Relaxed structures from a DFT study of Ge on Ga's site at the Ga core of the 30° Shockley partial in GaAs (F-43m)

They can include metastable forms and reference structures, such as a clean host or a free molecule. Learned potentials proposed many of the starting structures, and made any amorphous part.

The defect in the dipole's cell (As288Ga287Ge, charge +1), relaxed in r2SCAN:
576
Lattice="21.4436 -19.6645 0.9696 20.3312 19.6645 -0.8532 0 0 16.0337" pbc="T T T"
As 12.495 9.406 -0.359
Ga 28.722 10.223 -0.284
As 17.195 6.133 -0.183
As 24.148 6.123 -0.151
Ga 19.515 6.942 -0.151
Ga 26.452 6.939 -0.203
As 19.488 9.395 -0.163
As 26.425 9.389 -0.208
Ga 14.828 10.216 -0.235
Ga 21.804 10.208 -0.157
As 14.854 12.68 -0.208
As 21.911 2.851 -0.072
Ga 17.26 3.682 -0.118
Ga 24.213 3.673 -0.096
As 21.805 12.662 -0.121
Ga 17.187 13.488 -0.133
Ga 24.115 13.477 -0.149
As 24.137 15.931 -0.074
Ga 22.025 0.4 0.046
As 17.249 15.945 -0.046
Ga 19.581 16.779 -0.02
As 12.97 -0.458 0.143
Ga 15.215 0.413 0.054
Ga 26.863 -2.86 0.241
Ga 12.989 -2.919 0.289
As 29.296 -6.937 0.403
As 31.651 -3.589 0.404
Ga 10.731 -6.306 0.471
Ga 31.624 -6.077 0.497
As 10.758 -3.897 0.478
As 8.393 -7.009 0.597
Ga 6.1 -2.902 0.722
Ga 34.006 -2.81 0.865
As 6.138 -0.428 0.861
Ga 3.901 0.442 0.968
As 41.212 -0.422 1.097
Ga 38.922 0.415 1.16
As 4.22 2.884 1.206
As 34.161 -0.369 1.296
Ga 6.582 3.686 1.269
As 6.637 6.144 1.371
Ga 34.49 3.761 1.517
As 34.529 6.198 1.541
Ga 8.982 6.928 1.558
Ga 11.328 10.25 1.618
As 11.428 2.808 1.684
As 32.196 2.991 1.688
As 13.689 6.13 1.722
Ga 29.91 6.988 1.671
As 29.894 9.428 1.692
As 9.582 -0.623 1.766
Ga 13.743 3.674 1.798
As 27.621 6.136 1.79
Ga 16.016 6.947 1.805
As 16 9.404 1.784
As 22.96 9.39 1.843
Ga 18.325 10.214 1.838
Ga 25.269 10.203 1.805
As 25.263 12.653 1.836
As 18.433 2.857 1.91
As 25.379 2.855 1.91
Ga 20.744 3.672 1.92
Ga 27.671 3.684 1.859
As 20.679 6.124 1.862
Ga 22.99 6.938 1.854
As 18.338 12.671 1.874
Ga 20.659 13.488 1.893
As 23.224 -0.42 2.045
As 30.05 -0.41 1.96
Ga 25.524 0.404 2.006
As 20.707 15.944 1.977
Ga 23.024 16.775 1.959
As 16.279 -0.416 2.114
Ga 11.766 0.394 2.076
Ga 18.577 0.408 2.07
As 18.73 -16.787 2.212
Ga 21.044 -15.956 2.178
As 21.045 -3.685 2.19
Ga 16.41 -2.868 2.217
Ga 23.357 -2.871 2.192
As 21.107 -13.501 2.253
Ga 16.503 -12.663 2.316
Ga 23.429 -12.684 2.263
As 16.505 -10.216 2.337
As 23.451 -10.228 2.291
Ga 18.814 -9.403 2.292
Ga 25.776 -9.416 2.334
As 18.792 -6.951 2.275
As 25.768 -6.958 2.307
Ga 21.104 -6.137 2.258
As 14.118 -3.705 2.308
As 28.052 -3.682 2.287
Ga 30.369 -2.827 2.325
Ga 14.158 -6.158 2.353
Ga 28.093 -6.139 2.38
Ga 9.557 -3.011 2.409
Ga 32.172 0.653 2.39
As 30.45 -10.26 2.485
Ga 11.877 -9.441 2.468
As 11.863 -7 2.496
As 32.794 -6.936 2.537
Ga 7.234 -6.203 2.617
As 7.251 -3.758 2.671
Ga 7.493 0.413 2.748
Ga 35.135 -6.153 2.758
As 35.192 -3.693 2.846
Ga 37.548 -2.89 2.94
As 2.826 -0.424 2.976
Ga 0.541 0.422 3.036
As 37.788 -0.436 3.152
Ga 35.511 0.372 3.258
As 7.796 2.826 3.261
As 35.618 2.86 3.464
Ga 10.17 3.585 3.61
As 10.164 6.071 3.595
Ga 33.379 6.996 3.565
As 12.495 9.404 3.65
Ga 31.079 3.85 3.697
As 31.052 6.262 3.681
Ga 12.492 6.929 3.7
Ga 28.738 10.218 3.718
As 14.927 2.853 3.846
As 28.84 2.862 3.843
As 17.189 6.126 3.825
Ga 26.462 6.95 3.801
As 19.489 9.395 3.844
As 26.432 9.399 3.798
Ga 14.826 10.219 3.777
As 14.847 12.683 3.806
As 21.917 2.853 3.934
Ga 17.252 3.672 3.894
Ga 24.216 3.672 3.909
As 24.159 6.125 3.854
Ga 19.51 6.939 3.858
Ga 21.806 10.211 3.851
As 21.816 12.668 3.885
Ga 17.179 13.488 3.883
Ga 24.13 13.487 3.858
As 24.18 15.946 3.931
Ga 22.065 0.403 4.042
Ga 28.907 0.383 3.98
As 17.233 15.944 3.976
Ga 19.562 16.775 3.997
As 19.771 -0.417 4.064
As 26.627 -0.424 4.056
Ga 15.058 0.409 4.088
As 22.183 -16.782 4.175
Ga 17.581 -15.958 4.235
Ga 24.514 -15.953 4.186
As 17.58 -3.689 4.218
As 24.531 -3.693 4.22
Ga 19.881 -2.868 4.185
As 12.733 -0.437 4.199
As 17.642 -13.502 4.301
As 24.584 -13.498 4.27
Ga 19.954 -12.681 4.266
Ga 26.917 -12.687 4.334
As 19.967 -10.225 4.293
Ga 22.284 -9.41 4.291
As 15.33 -6.962 4.342
As 22.267 -6.956 4.272
Ga 17.634 -6.14 4.28
Ga 24.587 -6.147 4.296
Ga 12.941 -2.886 4.301
Ga 26.846 -2.869 4.254
As 13.051 -10.236 4.44
As 26.951 -10.225 4.352
Ga 15.352 -9.409 4.353
As 29.298 -6.936 4.409
As 31.659 -3.586 4.4
Ga 29.285 -9.411 4.461
Ga 10.672 -6.143 4.488
Ga 31.627 -6.071 4.501
As 10.638 -3.664 4.501
As 8.386 -6.998 4.604
Ga 6.169 -2.903 4.723
As 6.412 -0.439 4.818
Ga 34.038 -2.848 4.855
Ga 4.085 0.416 4.939
Ga 32.253 0.65 4.871
As 41.149 -0.425 5.133
Ga 38.865 0.418 5.207
As 4.248 2.872 5.204
As 34.374 -0.432 5.283
Ga 6.597 3.675 5.262
As 6.647 6.137 5.367
Ga 34.511 3.761 5.485
As 34.537 6.198 5.545
As 32.23 2.975 5.642
Ga 8.987 6.927 5.559
Ga 11.328 10.252 5.625
As 11.385 2.784 5.715
As 13.677 6.112 5.734
Ga 29.901 7.005 5.711
As 29.891 9.44 5.717
Ga 13.723 3.649 5.816
Ga 27.665 3.688 5.826
As 27.616 6.141 5.8
Ga 16.008 6.935 5.814
As 15.997 9.395 5.79
Ga 18.324 10.207 5.845
Ga 25.268 10.198 5.814
As 25.257 12.647 5.85
As 30.241 -0.354 5.947
As 18.438 2.857 5.915
As 25.374 2.856 5.92
Ga 20.747 3.672 5.926
As 20.681 6.123 5.868
Ga 22.992 6.936 5.857
As 22.96 9.387 5.85
As 18.343 12.664 5.879
Ga 20.663 13.486 5.897
Ga 18.596 0.408 6.04
Ga 25.484 0.404 6.046
As 20.717 15.943 5.976
Ga 23.033 16.78 5.953
As 16.304 -0.421 6.061
As 23.196 -0.423 6.076
As 18.717 -16.785 6.223
Ga 21.035 -15.953 6.19
As 21.041 -3.687 6.206
Ga 16.413 -2.873 6.211
Ga 23.351 -2.873 6.204
As 21.103 -13.499 6.263
Ga 16.508 -12.661 6.319
Ga 23.424 -12.676 6.273
As 16.506 -10.214 6.349
As 23.451 -10.221 6.299
Ga 18.815 -9.402 6.303
Ga 25.778 -9.409 6.344
As 18.789 -6.951 6.289
As 25.775 -6.95 6.315
Ga 14.163 -6.161 6.347
Ga 21.101 -6.139 6.27
As 14.121 -3.709 6.286
As 28.073 -3.663 6.288
Ga 30.394 -2.789 6.315
Ga 11.626 0.383 6.273
Ga 11.877 -9.441 6.443
As 11.866 -7.002 6.438
Ga 28.103 -6.126 6.384
As 30.451 -10.261 6.491
As 32.79 -6.935 6.546
Ga 7.229 -6.216 6.634
Ga 9.524 -3.01 6.626
As 7.226 -3.776 6.716
Ga 35.129 -6.151 6.777
As 35.175 -3.69 6.878
As 2.867 -0.417 6.917
Ga 7.349 0.433 6.948
Ga 37.527 -2.879 6.96
Ga 0.578 0.422 6.996
As 37.701 -0.418 7.209
As 9.515 -0.616 7.256
Ga 35.412 0.454 7.331
As 7.758 2.852 7.29
As 35.603 2.907 7.479
Ga 10.148 3.602 7.632
As 10.155 6.081 7.606
Ga 33.374 7 7.566
Ga 31.078 3.731 7.668
As 31.073 6.181 7.681
Ga 12.489 6.931 7.708
As 12.495 9.405 7.656
Ga 28.722 10.223 7.731
As 28.81 2.888 7.84
As 17.195 6.133 7.833
Ga 26.453 6.94 7.81
As 26.425 9.39 7.808
Ga 14.829 10.213 7.784
As 14.856 12.676 7.811
Ga 28.996 0.448 7.902
As 14.948 2.852 7.852
As 21.911 2.851 7.944
Ga 17.26 3.682 7.898
Ga 24.213 3.673 7.916
As 24.149 6.123 7.864
Ga 19.515 6.942 7.865
As 19.489 9.395 7.853
Ga 21.805 10.207 7.859
As 21.806 12.662 7.895
Ga 17.188 13.486 7.886
Ga 24.115 13.477 7.867
As 24.137 15.931 7.943
As 26.703 -0.412 8.035
As 17.252 15.943 7.971
Ga 19.584 16.778 7.999
As 19.725 -0.416 8.082
Ga 15.215 0.413 8.07
Ga 22.025 0.4 8.061
As 22.194 -16.783 8.174
Ga 17.586 -15.953 8.249
Ga 24.524 -15.955 8.184
As 17.563 -3.685 8.229
As 24.541 -3.686 8.227
Ga 19.867 -2.867 8.196
As 12.97 -0.458 8.159
As 17.642 -13.498 8.311
As 24.589 -13.5 8.27
Ga 19.954 -12.679 8.276
Ga 26.923 -12.697 8.335
As 19.971 -10.224 8.302
Ga 22.287 -9.408 8.301
As 22.273 -6.953 8.28
Ga 17.621 -6.138 8.291
Ga 24.593 -6.141 8.303
Ga 12.989 -2.918 8.305
Ga 26.858 -2.861 8.251
As 13.03 -10.218 8.448
As 26.952 -10.232 8.358
Ga 15.34 -9.409 8.361
As 15.314 -6.958 8.353
As 29.293 -6.94 8.418
As 31.639 -3.591 8.408
Ga 29.284 -9.416 8.468
Ga 10.731 -6.305 8.488
Ga 31.621 -6.078 8.511
As 10.758 -3.897 8.495
As 8.393 -7.009 8.614
Ga 6.101 -2.903 8.738
Ga 33.992 -2.828 8.877
As 6.139 -0.429 8.878
Ga 3.901 0.442 8.985
As 41.218 -0.423 9.121
Ga 38.93 0.414 9.182
As 4.22 2.884 9.223
As 34.172 -0.377 9.311
Ga 6.582 3.686 9.286
As 6.637 6.143 9.387
Ga 34.506 3.761 9.518
As 34.53 6.197 9.552
Ga 8.982 6.927 9.575
Ga 11.329 10.247 9.634
As 11.427 2.808 9.7
As 32.197 3.017 9.699
As 13.689 6.13 9.738
Ga 29.905 6.997 9.688
As 29.893 9.434 9.713
As 9.582 -0.623 9.782
Ga 13.743 3.673 9.815
As 27.619 6.141 9.807
Ga 16.017 6.945 9.822
As 16.001 9.402 9.801
Ga 25.269 10.203 9.821
As 18.432 2.857 9.927
As 25.376 2.857 9.926
Ga 20.743 3.672 9.936
Ga 27.666 3.689 9.858
As 20.678 6.124 9.878
Ga 22.989 6.938 9.869
As 22.96 9.39 9.86
Ga 18.326 10.212 9.855
As 18.341 12.669 9.892
As 25.263 12.653 9.853
Ga 20.661 13.486 9.911
As 30.033 -0.419 9.976
Ga 25.515 0.406 10.021
As 20.71 15.943 9.995
Ga 23.027 16.774 9.976
As 16.279 -0.416 10.131
As 23.219 -0.42 10.065
Ga 11.766 0.394 10.093
Ga 18.576 0.409 10.086
As 18.734 -16.788 10.226
Ga 21.048 -15.955 10.194
As 21.045 -3.685 10.208
Ga 16.41 -2.868 10.235
Ga 23.356 -2.871 10.209
As 21.109 -13.501 10.269
Ga 16.505 -12.664 10.329
Ga 23.43 -12.684 10.28
As 23.451 -10.227 10.307
Ga 18.815 -9.403 10.309
As 18.792 -6.952 10.292
As 25.768 -6.958 10.324
Ga 21.104 -6.138 10.275
As 14.118 -3.705 10.325
As 28.048 -3.683 10.3
Ga 30.369 -2.841 10.335
Ga 32.154 0.663 10.278
As 16.505 -10.216 10.353
Ga 25.776 -9.416 10.35
Ga 14.157 -6.158 10.37
Ga 28.093 -6.142 10.394
Ga 9.557 -3.011 10.426
As 30.45 -10.26 10.501
Ga 11.877 -9.44 10.484
As 11.863 -6.998 10.514
As 32.795 -6.94 10.55
Ga 7.234 -6.202 10.633
As 7.252 -3.758 10.688
Ga 35.136 -6.156 10.775
Ga 7.493 0.413 10.764
As 35.191 -3.692 10.86
Ga 37.55 -2.895 10.955
As 2.831 -0.425 10.995
Ga 0.547 0.422 11.056
As 37.783 -0.439 11.174
Ga 35.512 0.384 11.264
As 7.796 2.826 11.278
As 35.631 2.864 11.47
Ga 10.171 3.585 11.627
As 10.164 6.07 11.612
Ga 33.383 6.994 11.577
Ga 31.06 3.859 11.696
As 31.052 6.267 11.7
Ga 12.493 6.928 11.717
As 12.495 9.403 11.667
Ga 28.736 10.223 11.737
As 17.189 6.126 11.843
Ga 26.459 6.952 11.817
As 26.431 9.401 11.815
Ga 14.827 10.217 11.793
As 14.848 12.682 11.823
As 14.927 2.853 11.863
As 28.827 2.874 11.855
Ga 17.252 3.671 11.911
Ga 24.213 3.674 11.924
As 24.156 6.126 11.871
Ga 19.511 6.939 11.875
As 19.489 9.394 11.861
Ga 21.806 10.21 11.868
As 21.817 12.667 11.902
Ga 17.181 13.486 11.899
Ga 24.13 13.487 11.875
As 24.181 15.946 11.948
Ga 28.887 0.403 11.973
As 21.915 2.854 11.95
As 17.236 15.943 11.992
Ga 19.565 16.774 12.013
As 19.768 -0.418 12.081
As 26.62 -0.424 12.074
Ga 15.057 0.409 12.105
Ga 22.06 0.404 12.059
As 22.186 -16.782 12.193
Ga 17.598 -15.955 12.248
Ga 24.516 -15.952 12.204
As 17.579 -3.69 12.235
As 24.533 -3.692 12.238
Ga 19.88 -2.869 12.203
As 12.733 -0.437 12.216
As 17.643 -13.5 12.316
As 24.585 -13.497 12.287
Ga 19.956 -12.679 12.282
As 19.968 -10.224 12.31
Ga 22.285 -9.409 12.308
As 22.268 -6.955 12.289
Ga 17.633 -6.142 12.298
Ga 24.589 -6.145 12.313
Ga 12.941 -2.885 12.318
Ga 26.849 -2.869 12.27
Ga 26.918 -12.687 12.351
As 26.951 -10.224 12.369
Ga 15.352 -9.41 12.369
As 15.329 -6.964 12.359
As 29.298 -6.937 12.426
As 31.655 -3.601 12.41
As 13.051 -10.239 12.456
Ga 29.285 -9.413 12.478
Ga 10.672 -6.142 12.505
Ga 31.631 -6.089 12.518
As 10.638 -3.663 12.518
As 8.385 -6.995 12.622
Ga 6.17 -2.903 12.74
As 6.414 -0.439 12.836
Ge 32.231 0.666 12.842
Ga 34.02 -2.866 12.864
Ga 4.089 0.416 12.957
As 41.149 -0.425 13.149
Ga 38.866 0.421 13.225
As 4.249 2.873 13.221
As 34.35 -0.416 13.301
Ga 6.598 3.675 13.279
As 6.648 6.137 13.384
Ga 34.542 3.751 13.496
As 32.233 2.982 13.644
As 34.531 6.189 13.561
Ga 8.988 6.927 13.576
Ga 11.329 10.25 13.643
As 11.385 2.784 13.732
Ga 29.898 7.006 13.73
As 29.891 9.441 13.733
Ga 13.723 3.649 13.833
Ga 27.656 3.693 13.846
As 13.677 6.112 13.752
As 27.613 6.144 13.817
Ga 16.009 6.935 13.831
As 15.997 9.395 13.807
Ga 25.267 10.198 13.832
As 30.233 -0.354 13.936
As 18.438 2.857 13.933
As 25.369 2.857 13.936
Ga 20.747 3.672 13.944
As 20.68 6.123 13.885
Ga 22.991 6.936 13.875
As 22.959 9.388 13.868
Ga 18.325 10.207 13.862
As 25.257 12.647 13.868
As 18.343 12.664 13.897
Ga 20.663 13.486 13.914
As 20.717 15.942 13.993
Ga 23.034 16.78 13.97
As 16.303 -0.422 14.078
As 23.193 -0.423 14.093
Ga 18.594 0.408 14.058
Ga 25.479 0.406 14.066
As 18.72 -16.783 14.243
Ga 21.039 -15.951 14.207
As 21.041 -3.687 14.223
Ga 16.412 -2.873 14.228
Ga 23.351 -2.873 14.222
As 21.105 -13.497 14.28
Ga 16.507 -12.668 14.337
Ga 23.426 -12.674 14.29
As 23.454 -10.218 14.316
Ga 18.814 -9.405 14.32
As 18.789 -6.953 14.306
As 25.782 -6.943 14.333
Ga 21.101 -6.14 14.288
As 14.12 -3.71 14.303
As 28.084 -3.648 14.307
Ga 30.425 -2.812 14.344
Ga 11.626 0.383 14.29
As 16.503 -10.219 14.366
Ga 25.782 -9.404 14.362
Ga 14.162 -6.162 14.364
Ga 28.112 -6.119 14.403
As 30.452 -10.261 14.508
Ga 11.877 -9.443 14.46
As 11.866 -7.003 14.455
As 32.792 -6.937 14.565
Ga 9.524 -3.01 14.644
Ga 7.228 -6.215 14.652
As 7.226 -3.775 14.734
Ga 35.13 -6.147 14.789
As 35.173 -3.68 14.891
As 2.868 -0.417 14.933
Ga 37.528 -2.878 14.973
Ga 0.579 0.422 15.011
Ga 7.35 0.433 14.966
As 37.683 -0.415 15.212
As 9.516 -0.616 15.274
As 7.758 2.852 15.307
Ga 35.398 0.469 15.385
As 35.603 2.917 15.508
Ga 10.148 3.602 15.649
As 10.155 6.082 15.623
Ga 33.375 6.995 15.588
Ga 31.073 3.715 15.722
As 31.077 6.168 15.687
Ga 12.489 6.932 15.726
As 14.948 2.852 15.869
As 28.802 2.891 15.857
As 26.711 -0.411 16.042
Ga 29.007 0.458 15.953
As 19.725 -0.416 16.099
As 22.194 -16.783 16.192
Ga 24.524 -15.955 16.201
As 17.562 -3.686 16.246
As 24.544 -3.684 16.243
Ga 19.867 -2.867 16.212
Ga 17.589 -15.95 16.268
As 17.641 -13.496 16.33
As 24.589 -13.5 16.287
Ga 19.954 -12.678 16.294
As 19.972 -10.223 16.319
Ga 22.288 -9.407 16.318
As 22.275 -6.952 16.297
Ga 17.621 -6.139 16.308
Ga 24.595 -6.139 16.32
Ga 26.924 -12.696 16.352
As 26.953 -10.231 16.376
Ga 15.34 -9.411 16.379
As 15.314 -6.96 16.37
As 13.029 -10.222 16.464
Ga 29.285 -9.414 16.485
